First-principles data

crystal, system, method, remark, result
oxygen vacancy (V_O) close to the interface between amorphous HfO2 and amorphous Al2O3, "1.9 Å deep in the a-HfO2 layer measured from interface 1, bonded to 3 Hf", DFT-HSE06, one site in one model; the glass itself may hold the carrier; the defect moves or rebonds away from this site; a lower structure may be missing; this method missed its lab check, "ε(+2/-2) − E_VBM, a-HfO2 4.60 eV; energy from the +2/-2 transition level up to the amorphous HfO2 CBM 0.95 eV; ε(+2/-2) − E_VBM, a-Al2O3 4.76 eV; energy from the +2/-2 transition level up to the amorphous Al2O3 CBM 0.68 eV"
substitutional Nb on an Hf site near the amorphous HfO2/amorphous SiO2 interface, "0.2 Å deep in the a-HfO2 layer measured from interface 2, bonded to 7 O", HISS, one site in one model; a metastable level in HSE06; not converged with the cell's size; the same calculation in HSE06 missed its lab check, "ε(-1/-2) − E_VBM, a-HfO2 5.27 eV"